freestanding Hf0.5Zr0.5O2 membrane with (101) faces and 8 cation layers, derived from the polar oIII polymorph (Pca2_1), c-axis polarization, alternating hafnium and zirconium planes, uptake of 2 H2O per face, negative face gaining 1 H⁺ from the positive face, both per 37 Å² cell by LDA on r²SCAN+rVV10 geometries (remark: not checked against measurements; the bare film is only metastable) => H2O uptake energy per cell with respect to the clean slab (negative values favor uptake) -8.851 eV